Computed values

At the r2SCAN+rVV10 level, Ni₃PtTe₈ in C2/m shows a permittivity at 633 nm (ε1) of -12 and a permittivity at 633 nm (ε2) of 25.
At the r2SCAN+rVV10 level, La₅Sn₂OSe in P4/mmm shows a permittivity at 633 nm (ε1) of 1.7 and a permittivity at 633 nm (ε2) of 12.